BaAuN [C2/c] by PET-OMat-S (machine-learned potential) => average volume per atom 23.9 A^3/atom
Sc3Rh2Pt [P4/mmm], under biaxial strain of -2% in the (001) plane by LDA (remark: doubtful: the k-mesh, or the interpolation on it, may be too coarse) => electronic DOS in a window of about ±0.2 eV centered on the Fermi energy 0.427 states/eV per atom, strain-induced change in total energy 10.19 meV/atom, ⟨σ∥⟩ (tension positive) -4.233 GPa
Zn2MoO4 [C2/c] by PBEsol => average volume per atom 13.0 A^3/atom
CsRb3Pd2H8 [P-4], at a pressure of 4 GPa by MACE-MPA-0 (machine-learned potential) => average volume per atom 18.8 A^3/atom
In3Te4 [R-3m], +4.5% shear strain between [11-20] and [0001] by HSE06+D3(BJ) => theoretical VBM–CBM gap 0.00 eV
MgCd3Hg2Te6 [C2] by HSE06 => lattice parameter along the a axis 6.537 Å, cell length b 19.68 Å, cell parameter along the c axis 6.546 Å, mass density 6.027 g/cm3, mean NN distance 2.824 Å, β (conventional cell) 90.00 degrees
TiCr2NbO8 [C222], at a pressure of 6 GPa by MACE-MPA-0 (machine-learned potential) => average volume per atom 11.6 A^3/atom
TiNbSn2S8 [P2/m] by LDA => electronic DOS in a window of about ±0.4 eV centered on the Fermi energy 0.320 states/eV per atom